DFT results

TlAuSe in Cmcm by r2SCAN => total magnetic moment per atom 0.00 Bohr magnetons per atom